First-principles data

## Ba₂SnTiO₆ (P4/mmm), at 6 GPa
r²SCAN results
volume: 13 Å³/atom

## ScGaN₂ (P4/mmm)
r²SCAN results
energy of formation: -1.1 eV/atom

## GaAl₂BAs₄ (Pmm2)
MACE-MPA-0 (machine-learned potential) results
volume: 21 Å³/atom

## ZrTa2WN4 (Cmmm), at 3 GPa
r²SCAN results
volume: 11 Å³/atom

## NbTi3Si2Ge2 (Pm)
r2SCAN+D3(BJ) results
remark: doubtful: it includes the strain energy of another functional's geometry
energy of formation: -0.5 eV/atom

## ZrWO₅ (Pm), +2% biaxial strain in the (001) plane
rev-vdW-DF2 results
theoretical smallest direct gap: 1.126 eV

## ZnSiSb2 (P3m1), +3.6% uniaxial strain along [0001]
SevenNet-0 (machine-learned potential) results
energy relative to the unstrained cell: 5.974 meV/atom
uniaxial stress, positive in tension: 1.857 GPa

## SiIn (Fm-3m)
CHGNet 0.3.0 (machine-learned potential) results
volume: 22 Å³/atom

## IrCo₃Si₄ (R3)
r²SCAN results
remark: doubtful: it includes the strain energy of another functional's geometry
energy of formation: -0.5 eV/atom

## HgZn5S4Se2 (Cm), +0.5% biaxial strain in the (001) plane
Stillinger-Weber (force field) results
volume: 22 Å³/atom

## CoCu (Fd-3m)
GGA-PBEsol results
net moment: 0.8 μB/atom

## In₂AlAs₃ (P3m1), -1% uniaxial strain along [1-100]
GGA-PBEsol results
mean transverse strain: 0.280 %